* Sc₆Ag₅Bi (C2/m, no. 12), Lu(Sc) defect (next to 6 Ag, 2 Bi and 6 Sc), 1 out of 12: BEEF-vdW density of states within about 0.4 eV of the Fermi level 1.066 states/eV per atom